First-principles data

P-62m CaP(10-10) on P63/mmc MoS2(0001) | r²SCAN+rVV10 with HSE06 band edges | valence offset (film less substrate) 0.68 eV | conduction offset (film less substrate) 0.26 eV
WS₂(0001)/InP(111)B heterostructure | r²SCAN+rVV10 with HSE06 band edges | valence offset (film less substrate) -0.65 eV | conduction offset (film less substrate) -0.53 eV
As₂O₅(100)/NdS₂(011) heterostructure | r²SCAN+rVV10 with HSE06 band edges (remark: 4f levels left out) | valence offset (film less substrate) -2.85 eV | conduction offset (film less substrate) -0.07 eV
ferroelectric orthorhombic HfO₂(110)/Cu₂SiS₃(010) heterostructure | r²SCAN+rVV10 with HSE06 band edges | valence offset (film less substrate) -3.65 eV | conduction offset (film less substrate) -0.11 eV
rhombohedral LaAlO₃(0001)/K₃Sb(0001) heterostructure | r²SCAN+rVV10 with HSE06 band edges | valence offset (film less substrate) -4.05 eV | conduction offset (film less substrate) 0.33 eV
Pm-3m RbGeI3(110) on F-43m AlAs(110) | r²SCAN+rVV10 with HSE06 band edges | valence offset (film less substrate) -0.04 eV | conduction offset (film less substrate) -1.66 eV
ZnSe(110)/Ga₇Te₁₀(01-12) heterostructure | r²SCAN+rVV10 with HSE06 band edges | valence offset (film less substrate) -1.06 eV | conduction offset (film less substrate) -0.21 eV
ZnSiAs₂(110)/AlGaAs₂(100) [zincblende (110)] heterostructure | HSE06 hybrid DFT (remark: not checked against measurements) | valence offset (film less substrate) 0.13 eV | conduction offset (film less substrate) 0.05 eV